Task: estimate the optB86b-vdW result for Sc3Cu2Si4 (C2/m).
Answer: density of electronic states g(E) within roughly 0.2 eV on either side of the Fermi level 0.314 states/eV per atom

Q: What does N12 give for Co2RhAl4 (R-3m)?
A: The volume per atom is 13.1 A^3/atom.

Task: estimate the DFT-r2SCAN result for BaSrPt (P4/nmm).
Answer: ΔE_f -0.62 eV atom⁻¹

Task: estimate the PBE0@PBE result for a 2D form of Pt3S2Te2Se2.
Answer: electron affinity (EA) 3.97 eV